Formula, Case, Method, Remark, Quadrupole coupling eQVzz/h of ¹⁷O [MHz]
C-type Y2O3, "complex formed by fluorine incorporated on the oxygen sublattice and fluorine incorporated on the oxygen sublattice, charge +1, spin 1/2, about C1 symmetry, nucleus: O with 4 Y at 2.21 to 2.30 Å, 4.66 Å from the atom with the most spin", DD-PBE0 on HSE06 geometries, "this charge is never the stable one; the sign means little, as η is near 1", 1.07